When a surface N atom (bonded to 2 H and Si, and to Zr of the adsorbate; 0.1 Å above the adsorbate-free surface's top heavy atom; one of 2 alike) beside intact adsorbed ZrCl4 on Si(100)-2×1 surface saturated with H–Si–Si–NH2 dimers, all oriented the same way within a row (0.85 nm⁻² coverage) is calculated with r2SCAN+rVV10, the N–H bond length is 1.02 angstrom, the N–Si bond length is 1.80 angstrom and the distance from surface N to the bonded Zr atom of the adsorbate is 2.44 angstrom.

When an In atom (neighbours O at 2.07, 2.08, 2.11 and 2.21 Å; nearest metal In at 2.99 Å; 2.19 Å from the defect) at an O vacancy holding one H (charge 0; as H on metal; the missing O was bonded to 2 In and 1 Zn; nearest metals In at 1.8 Å, Zn at 2.0 Å, In at 2.2 Å, In at 3.5 Å and Ga at 3.5 Å) in a-In–Ga–Zn–O with cation ratio In:Ga:Zn = 4:2:3 is calculated with LAK on r2SCAN geometries (remark: a learned potential made the glass; it may ionize in a larger cell; this form is never the stable one in HSE06), the N_s↑ − N_s↓ in the atom's PAW sphere is 0.044 electrons, the on-site p spin magnetisation within the PAW radius is 0.040 electrons and the d spin density integrated over the atom's PAW sphere is 0.006 electrons.

When the reaction Mg(C5H5)2(g) + H* → MgC5H5* + C5H6(g) (exchange with a surface group; the molecule's C atom bonds to the surface group's H atom, and the rest of the molecule stays on the surface) at a surface Ga atom on H/In0.25Ga0.75N(0001) (three out of four top-layer atoms carry H, 1.11 nm² simulation cell) is calculated with r2SCAN+rVV10 (remark: not checked against measurements; one random arrangement of the alloy), the adsorption energy before reaction, E(adsorbed) − E(separated) is -1.02 eV, the energy change on going from the separated reactants to the separated products is 0.67 eV, the reaction energy from separated reactants to adsorbed products, before desorption is -0.19 eV and the desorption energy of the gas-phase product is 0.86 eV.

We ran r2SCAN-D4/SMD//B3LYP-D4 on aqueous-phase rupture of the Zr–N linkage in ZrF3-NHZr(OH)3, a molecular model of surface-oxidised zirconium nitride, by H2O2 whose O–O bond stays unbroken (1 M etchant, 3 extra explicit solvent waters, competing path to the lowest found, bond from metal to incoming group forms first) (remark: this method missed its lab check; the metal has fewer neighbors than in many solids, so may react far more easily than its film; the metal may hold too few waters; ωB97M-V's barriers on metals are below measured ones; forms with a further bridge, which can be much lower, were left out) and found that its maximum Gibbs energy rise from the reactants or any minimum to a later transition state at 25 °C is 49.2 kJ/mol.

We ran optB88-vdW//rev-vdW-DF2 on the bond-breaking step that turns adsorbed Hf(NH3) into adsorbed Hf(NH2) plus hydrogen adatom on Hf/N-terminated HfN(100) (remark: this method puts whole depositions too far uphill; the program warned about an electronic state) and found that its ΔE_r (each adsorbed species calculated separately) is -1.55 eV.

We ran rev-vdW-DF2 on *SiH3N(C(CH3)(NCH3))(CH3) → *Me-amd + *SiH3 on CoSi(100) (Co/Si-term.) (Me-amd: N,N'-dimethylacetamidinate) (remark: this method missed its lab check; it probably has a faster way to split; only an estimate, as no saddle converged) and found that its reaction barrier measured from the adsorbed reactant is 0.13 eV and its transition-state energy relative to the gas-phase reactant is -2.60 eV.

We ran r2SCAN+rVV10//rev-vdW-DF2 on the loss of one H atom from adsorbed CH3NC(CH3)NCH to the Ni(111) surface, leaving CH3NC(CH3)NC* and H* (remark: not checked against measurements) and found that its ΔE_r (each adsorbed species calculated separately) is -0.22 eV.

We ran RPBE on O at the (20-21)[1-210] symmetric tilt grain boundary in hcp Ru (one solute atom per 0.72 nm²) (remark: only its sign in r2SCAN was checked against measurements) and found that its solute-induced change in the work of separation per solute atom in the Rice-Wang model, lowest-energy site on either fracture surface (negative = embrittling) is -3.11 eV.

We ran CCSD(T) with measured sublimation enthalpies and rev-vdW-DF2's formation energy of the solid on the reaction 3 Rh(CH2CHCH2)3(g) + 8 SiH3Cl(g) → Rh3Si4(s) + 9 CH3CHCH2(g) + 4 SiCl2(g) + 15/2 H2(g) and found that its reaction enthalpy ΔH at T = 298 K is -5.99 eV.

When a metal with a share of the trapped electrons at an O vacancy holding one H (charge -1; with two electrons trapped on metals) in reduced-density amorphous InGaZnO4 (ρ = 5.24 g cm⁻³) is calculated with HSE06 ΔSCF on r2SCAN geometries (remark: not checked against measurements; a learned potential made the glass; some sites may ionize in a larger cell; most sites are probably less stable than at charge +1), the Ga 2p XPS BE shift variability between sites where the probed atom is Ga (1 SD, n = 7) is 0.30 eV and the Zn 2p XPS BE shift variability between sites where the probed atom is Zn (1 SD, n = 8) is 0.34 eV.

When gaseous ZnMe(CH2tBu) is calculated with PBE0-D3(BJ), the shortest Zn-C bond in the coordination sphere of the central atom is 1.928 angstrom, the upper end of the range of central Zn to ligand C distances is 1.941 angstrom, the partial charge on the central Zn from IAO population analysis is 1.16 e and the Bader charge of the central Zn atom is 0.81 e.

We ran HSE06 on a substitutional Ta impurity at the Si site in zinc-blende SiGe (chemically ordered alloy, most stable configuration at every charge state) (remark: a charge isn't stable at this strain; not checked against measurements) and found that its formation energy change ΔE_form at the VBM for defect charge +1 and a +1.5% hydrostatic change in cell volume is 24 meV and its formation energy shift for q = +1 at E_F = E_V under +2% in-plane biaxial strain on (001), energetically preferred orientation is 102 meV.